Computed values

crystal & space group & functional & remark & alloy formation enthalpy from the R3 parent compounds Rb3K3TeS2Se3 and Cs3K3TeS2Se3 [meV atom⁻¹] \\
\hline
triclinic Cs2RbK3TeS2Se3 & #1 & LAK & doubtful: it includes the strain energy of another functional's geometry & 2.378 \\